Calculated properties

dimerized Ge(100)-(2×1), θ(H) = 1 ML, one H on every dimer atom, reaction Ge-H* + SiCl4 → Ge-Cl* + SiHCl3 (ligand's swap with surface hydrogen), 1.28 nm² cell
functional: RPBE//r2SCAN+rVV10
remark: not checked against measurements
adsorption energy before reaction, E(adsorbed) − E(separated): 0.39 eV
reaction energy with both reactants and products at infinite separation: 0.03 eV
ΔE_rxn from the separated reactants to the adsorbed products, prior to desorption: 0.27 eV
desorption energy of the gas-phase product: -0.24 eV

α-cristobalite SiO2(101) surface with 4.9 single silanol groups/nm², reaction O-Al(NMe2)2* + NH3 → O-Al(NH2)(NMe2)* + HNMe2 (co-reactant's ligand exchange; following O-H* + Al(NMe2)3 → O-Al(NMe2)2* + HNMe2; the grafted Al is bonded to one O and one OH of the surface), 1.63 nm² cell
functional: rev-vdW-DF2//r2SCAN+rVV10
remark: not checked against measurements; includes a rearrangement of the surface
E(pre-reaction complex) − E(surface) − E(gas-phase reactant): -0.85 eV

β-Si3N4(0001) with a mixed termination of 6.0 NH2 nm⁻² and 6.0 NH nm⁻², etch step (*N)2SiF2 + PF5(g) → (*N)SiF3 + *N(PF4) (PF5 breaking the Si-N back bond; once the site has reacted with 1 HF; the site also has a dative bond to *NH2), 1.50 nm² cell
functional: rev-vdW-DF2//r2SCAN+rVV10
remark: not checked against measurements
E_ads = E(surface + reactant) − E(surface) − E(reactant): -0.15 eV
product energy relative to the separated reactants: 0.58 eV

clean GaAs(110) under +3.0% biaxial strain, reaction AsH3(g) → AsH2* + H* (dissociative adsorption; AsH2 goes to the Ga atom and H to the As atom) at two bonded surface atoms (bare Ga and bare As), 1.44 nm² cell
functional: ωB97M-V//r2SCAN+rVV10
remark: not checked against measurements
adsorption energy before reaction, E(adsorbed) − E(separated): -0.66 eV
reaction energy from separated reactants to product: -0.83 eV